[DFT (r2SCAN)] C4 Hf8 N3 (C2/m, #12): CIELAB lightness L* = 74, a* = -2, CIE 1976 b* coordinate = 10, metric chroma C*_ab = 11
[hybrid DFT (HSE06)] Ba₂SiS₄ (barium thiosilicate) (Pnma, #62): calculated E_g = 4.08 eV
[r2SCAN+U] Mn1 Np1 O6 Pb2 (P2₁/c, #14): size of the spin moment per manganese atom with spin-orbit interaction included = 4.11 Bohr magnetons, size of the spin moment per neptunium atom with spin-orbit interaction included = 1.26 Bohr magnetons, total spin magnetization with SOC = 5.93 μB per formula unit
[DFT (r2SCAN)] Ga2 Mg1 Rh2 (P4/mbm, #127): hyperbolic spectral bandwidth Δ(ħω) = 0.00 eV, average interband ε₂ between 800 and 2500 nm = 24
[DFT (r2SCAN)] Heusler Pd2HfAl (Fm-3m): modulus of rigidity = 22.4 GPa, Young's modulus of elasticity = 64.5 GPa, lateral contraction ratio ν = 0.44, density ρ = 10.7 g cm⁻³, hydrostatic bulk modulus = 169 GPa, universal elastic anisotropy (A_U) = 0.15
[r2SCAN+rVV10] BiSbAs2 (Pm): DOS at E_F with SOC = 0.09 per eV per atom
[DFT (r2SCAN)] Ge1 Pd3 Si2 Ti3 (P6̄2m, #189): EFG V_zz (Si) = -0.22 ×10²¹ V/m², EFG asymmetry (Si) = 0.00
[DFT (r2SCAN)] K1 O6 Rh1 Sr3 (R3̄c, #167): cell volume per atom = 14.8 Å3/atom
[DFT (r2SCAN)] Ca1 Ge2 N4 Zn1 (I4̄, #82): 2p-projected electron count per N site in the occupied bands = 4.5, normalized first moment of the occupied N 2p projected density of states about the VBM = -2.38 eV
[DFT (r2SCAN)] Co3 Rh3 W2 (P6̄m2, #187): W 5d PDOS at E_F (states/eV/W atom) = 0.39, Co 3d PDOS at E_F (states/eV/Co atom) = 0.65, Rh 4d PDOS at E_F (states/eV/Rh atom) = 0.38
[r2SCAN+U] Ba2YCr2F11 (P32): average volume of barium atoms by Bader partitioning = 23.3 Å³, average volume of yttrium atoms by Bader partitioning = 12.1 Å³, average volume of chromium atoms by Bader partitioning = 11.1 Å³, average volume of fluorine atoms by Bader partitioning = 14.0 Å³
[DFT (r2SCAN)] Sc3 Zr8 (C2/m, #12): electronic DOS at the Fermi energy = 1.51 per eV per atom